Computed values

N on O's site next to Na on Zn's site in wurtzite ZnO (P63mc) (charge +2, spin 1, about C1 symmetry, nucleus: O with 4 Zn at 1.93 to 1.98 Å, 3.15 Å from the atom with the most spin) was studied in r2SCAN on HSE06 geometries, where its nuclear quadrupole coupling constant of ¹⁷O equals -0.48 MHz and its integrated spin magnetization in the atom's Voronoi volume equals 0.018 electrons.